Computed values

Q: What does rMS-RPBEl give for Ti2Fe3Al (P4/mmm)?
A: The calculated band gap is 0.00 eV.

Task: estimate the r2SCAN+D3(BJ) result for SnIn6Te10 (R-3m).
Answer: formation energy -0.36 eV/atom

Q: What does hybrid DFT (HSE06) give for MgHg3STe3 (Pmm2)?
A: The calculated smallest direct gap is 0.541 eV.

Q: What does AM05+SOC give for PdRu6Sn4 (P3m1)?
A: The net magnetic moment is 0.01 μB/atom.